With PBE, we obtain for MgPbS2 in R3m (remark: doubtful: the cell is unstable against strain in DFT) an elastic stiffness c11 of 50.07 GPa, an elastic stiffness c12 of 33.38 GPa, an elastic stiffness c13 of 27.49 GPa, an elastic stiffness c33 of 63.86 GPa and an elastic stiffness c44 of -14.01 GPa. With PBE, we obtain for ordered NbAs$_{0.5}$P$_{0.5}$ in Imm2 a maximum first-shell bond length around arsenic of 2.647 angstrom. Calculations on Sr$_3$Te$_2$O$_9$ in R$\bar{3}$c with PET-MAD-S 1.6 (machine-learned potential) yield an elastic stiffness c11 of 163.2 GPa, an elastic stiffness c12 of 68.33 GPa, an elastic stiffness c13 of 33.55 GPa, an elastic stiffness c33 of 109.8 GPa and an elastic stiffness c44 of -35.52 GPa. Calculations on TaRuS4 in P21/c (at 5 GPa) with r2SCAN yield a density of states N(E) averaged over approximately E$_F$ ± 0.4 eV of 0.417 states/eV per atom.